Calculated properties

| Compound | Space group | System | Method | Average volume per atom [A^3/atom] |
|---|---|---|---|---|
| Zn3PbSeSTe2 | Cm | - | LDA | 26.1 |
| Cu2AlGaO4 | P-3m1 | -0.8% biaxial strain in the (10-10) plane | PBE | 10.7 |